DFT results

vanadium molybdenum germanide VMoGe4 in C2/m
functional: DFT-PBEsol
formation energy per atom: -0.24 eV per atom